Calculated properties

rhombohedral Bi4Te3S3 in R3m, #160 / vdW-DF-cx / magnetic moment 0.00 μB per atom
LiYMgWO6 in P21 / PBE0 / magnetic moment 0.00 μB per atom
tetragonal ScHf2Sb in P42/mmc, #131 / r2SCAN (remark: the magnetic order is undecided) / magnetic moment 0.04 μB per atom
orthorhombic SrCaGe in Pnma, #62 / r2SCANh / magnetic moment 0.00 μB per atom
K2CeAg2S4 in C2/m / r2SCAN+rVV10 / magnetic moment 0.00 μB per atom
cubic Ho4GaS3 in Pm-3m, #221 / PBEsol (remark: 4f moments left out) / magnetic moment 0.00 μB per atom
LaCuZn in Imma / r2SCAN / magnetic moment 0.00 μB per atom
zircon-type TiSiO4 / HSE06 / magnetic moment 0.00 μB per atom
orthorhombic BaZnCl4 in Pbcn, #60 / r2SCAN / magnetic moment 0.00 μB per atom
tetragonal AgMg2GaSe4 in I-42m, #121 / r2SCAN+rVV10 / magnetic moment 0.00 μB per atom
orthorhombic Ho3AsS2 in Immm, #71 / r2SCAN (remark: 4f moments left out) / magnetic moment 0.00 μB per atom
C14 Laves phase TaCo2 / r2SCAN (remark: the magnetic order is undecided) / magnetic moment 1.06 μB per atom